When a Cl atom (in Cl3H3HfO4Ta; bonded to Hf; accepting an H bond from O; one of 3 alike) of the adsorbed product of the step Ta-O-H* + HfCl4 → Ta-O-HfCl3* + HCl (earlier: TaCl5 binds at O-H and loses Cl as HCl, then H2O replaces the grafted group's Cl with OH, releasing HCl (four times)) on OH-terminated α-cristobalite SiO2(101) bearing 4.9 single Si–OH groups per square nanometer (coverage 0.61 per nm²) is calculated with HSE06 ΔSCF on r2SCAN+rVV10 geometries (remark: its lab check passed, but had no case like this; the product may have lower forms), the Cl 2p3/2 XPS binding energy referred to the vacuum level of the surface before adsorption and calibrated to a single measured peak is 204.47 eV.

When a Cl atom (in Cl4Mo; bonded to Mo, and to Hf of the surface; Cl-Mo 2.50 Å, Cl-surface Hf 2.68 Å; one of 2 alike) of the adsorbed product of the step O-H* + MoCl5 → O-MoCl4* + HCl on hydroxylated (-111) surface of monoclinic HfO2 with 2.3 terminal and 2.3 bridging OH groups per nm² (coverage 0.76 per nm²) is calculated with HSE06 ΔSCF on r2SCAN+rVV10 geometries (remark: its lab check passed, but had no case like this; the product may have lower forms), the Cl 2p3/2 XPS binding energy referred to the vacuum level of the surface before adsorption and calibrated to a single measured peak is 203.77 eV.

When a Cl atom (bonded to Hf, and to Al of the surface; Cl-Hf 2.59 Å, Cl-surface Al 2.27 Å; one of 2 alike) of intact adsorbed HfCl4 on pristine (0001) facet of α-phase Al2O3 (coverage 0.73 per nm²) is calculated with PBEsol ΔSCF on r2SCAN+rVV10 geometries (remark: its lab check passed, but had no case like this; at best metastable, as a reacted form is lower), the Cl 2p3/2 XPS binding energy referred to the vacuum level of the surface before adsorption and calibrated to a single measured peak is 204.63 eV.